Simulation summary

crystal & case & method & remark & mean ΔE$_{rxn}$ from zero up to this coverage [eV] \\
\hline
initially bare Ge(100), with buckled dimers (p(2×2)), after adsorbing 1.6 S per nm² & reaction H2S(g) → S(surface) + H2(g), 1.28 nm² cell & (RPA+rSE)@PBEsol//r²SCAN+rVV10 & r2SCAN+rVV10 missed its lab check on metals; a rebuilt layer, which a real surface needn't reach & -0.96 \\